Computed values

At the r2SCAN+rVV10 level, LaInSe (P4/nmm) shows a mean atomic volume of 28.6 Å3/atom. According to r2SCAN+rVV10, AsSeCl (P2_1/c) has a mean atomic volume of 28.1 Å3/atom. According to r2SCAN meta-GGA, Sn4Mn6MgSi2 (P6/mmm) has a mean atomic volume of 17.0 Å3/atom. According to r2SCAN meta-GGA, a (10-10) slab of Al9Ru2Ba (P6/mmm) has a workfunction of 3.48 eV. At the r2SCAN meta-GGA level, PtPdSi2 (Pmn2_1) shows a mean atomic volume of 14.9 Å3/atom. At the r2SCAN+D4 level, Ni5TaTe2 (I4/mmm) shows an enthalpy of formation of -0.26 eV per atom. At the r2SCAN meta-GGA level, a (001) slab of Co2Fe3B3 (I-42m) shows a surface energy γ of 2.39 J/m2. At the r2SCANh level, Ag6Mn5AuF36 (P-1) shows a crystal density of 4.81 g/cm^3 and an E_hull (compound itself excluded from the hull) of 12 meV atom⁻¹. At the the study of doping limits (r2SCAN+rVV10, against HSE06's band edges) level, Lu2SrS4 (Pnma) shows a p-type dopability limit above the valence band edge of -0.22 eV, an E_C − E_F at the n-type doping limit of -0.81 eV and a max(n-type doping limit below CBM, p-type doping limit above VBM) of -0.22 eV. According to r2SCAN+rVV10, Ga2InNa3O6 (C2/m) has a crystal density of 5.36 g/cm^3, an E_hull (compound itself excluded from the hull) of 22 meV atom⁻¹ and an E_coh per atom of 4.46 eV per atom. According to RPBE, a (111) slab of Ga2AuHf (P4/mmm) has an energy of hydrogen adsorption with the revised Perdew–Burke–Ernzerhof (RPBE) functional of -0.02 eV, an energy of sulfur adsorption with the revised Perdew–Burke–Ernzerhof (RPBE) functional of -1.68 eV and a difference in energy of adsorption (H minus S) at the GGA-RPBE level of 1.66 eV. At the r2SCAN meta-GGA level, tristrontium diphosphide (Ia-3) shows a bulk modulus K of 35 GPa. According to r2SCAN+U, Mn2Ni11O13 (P-1) has a bulk modulus K of 202 GPa. According to r2SCAN meta-GGA, HfCu2Ba2S5 (C2/m) has a high-frequency dielectric constant ε_∞ (r2SCAN) of 7.23. According to HSE06 hybrid DFT, zinc(II) sulfide (P6_422) has a computed minimum vertical gap between the valence and conduction bands of 2.89 eV. When ZnS (zincblende, F-43m) is measured, the band gap is 3.8 eV (direct). According to HSE06, as a correction to r2SCAN+rVV10, the (001) surface of SrBi4ZnO12 (P21/m) has an IP_HSE06 of 9.22 eV and a HSE06 electron affinity of the most stable surface of 6.95 eV.